Computed values

Q: What does rev-vdW-DF2 give for hexagonal MoNbTe4 [P-6m2]?
A: The ρ is 7.472 g/cc, the average nearest-neighbor distance is 2.768 Å, the unit-cell edge length a is 3.605 Å, the length of lattice vector c is 13.81 Å and the mean Nb-site bond distance (CN = 6) is 2.792 Å.

Task: estimate the LDA result for monoclinic GaInSb2 [Cm].
Answer: average volume per atom 31 Å^3/atom

Q: What does PET-MAD-S 1.6 (machine-learned potential) give for tetragonal Al5CuNbTi [P4/mmm] (-2% (001) biaxial strain)?
A: The average volume per atom is 15 Å^3/atom.

Q: What does PBE+D3 give for rhombohedral PbSiSb2 [R3m]?
A: The calculated VBM–CBM gap is 0.0 eV.